Simulation summary

Calculations on Na3Ag2AuC6 (space group C2/m) with r²SCAN+SOC yield an energy of formation of 0.25 eV per atom. With DFT (r2SCAN), we obtain for LiCuIn2Se4 (space group I-42m) a mean electron mass of 0.12 electron masses.